DFT results

TiCo$_6$Al$_6$ in Immm, orthorhombic, biaxially strained by +2% in the (001) plane, cell otherwise fixed
functional: PBEsol+DMFT
largest lasting moment of a d shell in the paramagnet: 0.468 μB
largest instantaneous moment of a d shell: 1.692 μB
mass enhancement of the quasiparticles: 1.630